Simulation summary

| formula | space group | system | functional | electronic density of states near the Fermi level (within about 0.4 eV) [states/eV per atom] |
|---|---|---|---|---|
| Ti5C4O | R-3m | neutral C vacancy (site 2 of 2), 40-atom cell | r2SCAN meta-GGA | 0.323 |
| MgPt2Ga | P4/mmm | neutral Mg-on-Pt antisite, 32-atom cell | r2SCAN meta-GGA | 0.279 |
| AgRh3Ba8 | R-3m, rhombohedral | neutral antisite silver on the rhodium sublattice (AgRh), 24 atoms/cell | HSE06 hybrid DFT | 0.538 |
| AlGaRu4Sc2 | P4/mmm, tetragonal | neutral vacancy on the scandium sublattice (VSc) (site 2 of 2), 32 atoms/cell | HSE06 hybrid DFT | 0.437 |
| Cu2Pt2Y | I4/mmm, tetragonal | neutral vacancy on the platinum sublattice (VPt), 25 atoms/cell | r²SCAN+SOC | 0.338 |
| Zn6AgTi | P4/mmm, tetragonal | gold on the zinc site (AuZn) (next to 2 Ag, 2 Ti and 8 Zn), 1/24 substitution | r2SCAN meta-GGA | 0.348 |
| A15 PdV3 | - | hafnium on the vanadium site (Hf_V), 1/24 substitution | DFT (PBEsol) | 1.290 |
| Al5AgTi4 | P4/mmm, tetragonal | neutral vacancy on the titanium sublattice (VTi) (site 2 of 2), 40 atoms/cell | DFT-LDA | 0.727 |